DFT results

CaLaPt (space group Cmcm) by GGA-PBEsol → compression modulus 42 GPa
LiBeP (space group F-43m) by DFT-LDA → compression modulus 84 GPa
Zr-Ag-In compound Zr$_6$AgIn (space group Pm-3, cubic) by HSE12 → compression modulus 96 GPa
ordered Sn$_{0.5}$Si$_{0.5}$O$_2$ (space group Cmmm, orthorhombic) by PET-OMAD-S (machine-learned potential) → compression modulus 238 GPa
SrHOBr (space group P6$_3$mc, hexagonal) by SevenNet-l3i5 (machine-learned potential) → compression modulus 33 GPa
Mn5Mo (space group C2/m) by GGA-PBEsol → compression modulus 253 GPa
VCuAuAgTe$_4$ (space group P222, orthorhombic) by GGA-PBEsol → compression modulus 28 GPa
Ru-Ni-Ag-Al compound RuNi$_2$AgAl$_4$ (space group P4/mmm, tetragonal) by GGA-PBEsol → compression modulus 165 GPa
Zr-Ta-Al compound ZrTa$_2$Al$_4$ (space group I4/mmm, tetragonal) by SevenNet-0 (machine-learned potential) → compression modulus 130 GPa
ordered BeZn$_{0.5}$Cd$_{1.5}$Te$_3$ (space group P1, triclinic) by HISS → compression modulus 50 GPa
La-Y-Au-Pd compound LaYAuPd (space group F-43m, cubic) by PET-OMat-S (machine-learned potential) → compression modulus 75 GPa
platinum silver boride (Pt$_2$AgB) (space group P-3m1, trigonal) by GGA-PBEsol → compression modulus 175 GPa